Simulation summary

barium zinc tungstate (Fm$\bar{3}$m, cubic), neutral W-on-Zn antisite defect (W$_\text{Zn}$), 40-atom cell, chemical potentials of the pure elements; r2SCAN meta-GGA; E$_{f}$ 1.55 eV
Pb$_{3}$Ti$_{2}$SnO$_{9}$ (P4mm, tetragonal), neutral Sn-on-Pb antisite defect (Sn$_\text{Pb}$) (8-fold site), 30-atom cell, chemical potentials of the pure elements; LAK (remark: doubtful: it includes the strain energy of another functional's geometry); E$_{f}$ 0.72 eV
TiSnO4 (Pmn21), neutral O vacancy (next to 2 Sn and 1 Ti), 24-atom cell, from the pure elements; SevenNet-l3i5 (machine-learned potential); E$_{f}$ 3.85 eV
diplatinum silicide (P31m, trigonal), neutral Si vacancy (V$_\text{Si}$) (9-fold site), 27-atom cell, Pt-rich growth conditions; DFT (PBEsol); E$_{f}$ 0.95 eV
Zn$_{2}$SSe (P$\bar{4}$m2, tetragonal), neutral Zn self-interstitial (Zn$_\text{i}$), 32-atom cell, chemical potentials of the pure elements; rev-vdW-DF2 (remark: doubtful: it includes the strain energy of another functional's geometry); E$_{f}$ 2.95 eV
Mg$_{2}$GeSiN$_{4}$ (I$\bar{4}$, tetragonal), neutral Si vacancy (V$_\text{Si}$), 40-atom cell, chemical potentials of the pure elements; DFT-LDA (remark: doubtful: it includes the strain energy of another functional's geometry); E$_{f}$ 12.54 eV
Pb$_{2}$SSe (R$\bar{3}$m, rhombohedral), neutral Se vacancy (V$_\text{Se}$), 28-atom cell, chemical potentials of the pure elements; DFT (PBEsol); E$_{f}$ 2.19 eV
W$_{4}$Se$_{7}$Te (Pm, monoclinic), neutral Te-on-Se antisite defect (Te$_\text{Se}$) (site 7 of 7), 24-atom cell, chemical potentials of the pure elements; PBE+D3(BJ); E$_{f}$ 0.85 eV
HfZrS3Te (P3m1), neutral S vacancy (site 2 of 3), 24-atom cell, from the pure elements; r2SCAN+rVV10 (remark: doubtful: it includes the strain energy of another functional's geometry); E$_{f}$ 4.13 eV
CoFe (R$\bar{3}$m, rhombohedral), neutral Fe vacancy (V$_\text{Fe}$), 32-atom cell, Fe-rich growth conditions; MACE-MPA-0 (machine-learned potential); E$_{f}$ 1.56 eV
RbCu4S3 (P4/mmm), neutral Rb vacancy, 32-atom cell, from the pure elements; MACE-MPA-0 (machine-learned potential); E$_{f}$ 2.02 eV
Sr$_{2}$PdO$_{3}$ (Immm, orthorhombic), neutral Sr self-interstitial (Sr$_\text{i}$), 30-atom cell, chemical potentials of the pure elements; r2SCAN meta-GGA; E$_{f}$ 2.51 eV